Q: What does DFT (r2SCAN) give for ThPt<sub>2</sub>Al [P6<sub>3</sub>/mmc] (no spin)?
A: The calculated band gap is 0.00 eV.

Task: estimate the hybrid DFT (HSE06) result for ordered In<sub>0.75</sub>Ga<sub>0.25</sub>Sb [P-43m] (remark: without spin-orbit coupling).
Answer: calculated band gap 0.31 eV

Q: What does hybrid DFT (HSE06) give for lithium lead iodide [P2<sub>1</sub>/m]?
A: The calculated band gap is 3.34 eV.

Q: What does hybrid DFT (HSE06) give for AgHg<sub>2</sub>AlSe<sub>4</sub> [I-42m]?
A: The calculated band gap is 0.99 eV.

Q: What does DFT (r2SCAN) give for Hf<sub>5</sub>Si<sub>3</sub> [P6<sub>3</sub>/mcm]?
A: The calculated band gap is 0.00 eV.

Task: estimate the hybrid DFT (HSE06) result for gadolinium oxycyanamide [P-3m1].
Answer: calculated band gap 5.11 eV

Task: estimate the hybrid DFT (HSE06) result for InSiS3 [P-31m].
Answer: calculated band gap 2.56 eV

Q: What does DD-r²SCANH with spin-orbit coupling give for Ba2AuScO4 [P4/mmm]?
A: The calculated band gap is 3.61 eV.

Task: estimate the DFT (r2SCAN) result for PdCuZn<sub>3</sub> [Pnma].
Answer: calculated band gap 0.00 eV

Q: What does an optimally tuned hybrid with spin-orbit coupling give for stibnite antimony sulfide [Pnma]?
A: The calculated band gap is 1.79 eV.
In the lab, Sb2S3 (Pnma) shows a band gap of 1.7 eV (antimonite).

Task: estimate the r²SCANh result for La7YTi8Sb8O48 [P312].
Answer: calculated band gap 4.43 eV

Q: What does r²SCANh give for CaMg4Hg3Si8P16 [I-4]?
A: The calculated band gap is 2.18 eV.

Q: What does hybrid DFT (HSE06) give for Zr<sub>4</sub>BN<sub>3</sub> [Pm-3m]?
A: The calculated band gap is 0.00 eV.

Q: What does hybrid DFT (HSE06) give for Na<sub>2</sub>LiAlH<sub>6</sub> [Fm-3m]?
A: The calculated band gap is 3.77 eV.

Task: estimate the DFT (r2SCAN) result for MnZnBi [P2<sub>1</sub>/m].
Answer: calculated band gap 0.00 eV

Task: estimate the HSEsol result for Cs<sub>8</sub>Sm<sub>7</sub>ScGe<sub>8</sub>Se<sub>32</sub> [P1] (remark: 4f levels left out).
Answer: calculated band gap 2.52 eV